Formula; Space group; Case; Theory; Remark; ¹¹⁹Sn isotropic hyperfine parameter [MHz]; Axial hyperfine parameter b(¹¹⁹Sn) in A∥ = a + 2b [MHz]
rutile SnO2; P42/mnm; Mg on Sn's site, charge 0, spin 1, about C2v symmetry, nucleus: Sn with 6 O at 2.01 to 2.08 Å, 4.68 Å from the atom with the most spin, mean of 2 alike; r2SCAN on HSE06 geometries; the isotropic part lacks core polarization; 13.4; 0.19
wurtzite ZnO; P63mc, hexagonal; Sn–vacancy complex (Sn_Zn–V_Zn), charge +1, spin 1/2, about C1 symmetry, nucleus: Sn with 5 O at 1.92 to 2.28 Å, part of the defect, 4.41 Å from the atom with the most spin; r2SCAN on HSE06 geometries; the isotropic part lacks core polarization; 6.46; -0.21
diamond cubic Si; -; Sn–C complex (Sn_Si–C_i), charge +1, spin 1/2, about Cs symmetry, nucleus: Sn with 4 Si at 2.55 to 2.70 Å, part of the defect, 3.88 Å from the atom with the most spin; hybrid DFT (HSE06); "sensitive to the k-mesh; the isotropic part lacks core polarization"; 9.36; -1.43
InGaZnO4; P2/m; Sn on Ga's site next to interstitial O, Ga and Zn ordered in rows, charge 0, spin 1/2, about C1 symmetry, nucleus: Sn with 6 O at 2.00 to 2.21 Å, part of the defect, 3.9 Å from the atom with the most spin; PBEsol on HSE06 geometries; "this charge is never the stable one; the isotropic part lacks core polarization"; 88.9; -5.31
α-Al2O3; -; Sn at the Al position, charge 0, spin 1/2, about C3 symmetry, nucleus: Sn with 6 O at 2.07 to 2.21 Å, part of the defect and with the most spin; DD-PBE0 on HSE06 geometries; "this charge is never the stable one; the isotropic part lacks core polarization"; -24908; -71.9
low quartz (SiO2); -; Sn–O complex (Sn_Si–O_i), charge +1, spin 1/2, about C1 symmetry, nucleus: Sn with 5 O at 1.88 to 2.24 Å, part of the defect, 2.2 Å from the atom with the most spin; hybrid DFT (HSE06); the isotropic part lacks core polarization; 54.7; 2.52